Computed values

The reaction O-TaCl4* + AlMe3 → O-TaMeCl3* + AlMe2Cl (ligand swap with a co-reactant; following O-H* + TaCl5 → O-TaCl4* + HCl; the grafted Ta is bonded to one O and one OH of the surface) on α-cristobalite SiO₂(101) surface with a single-silanol density of 4.9 nm⁻² (surface supercell of 1.63 nm²) was studied in r2SCAN+rVV10, where its d(Ta-C) of the new bond, product equals 2.13 Å.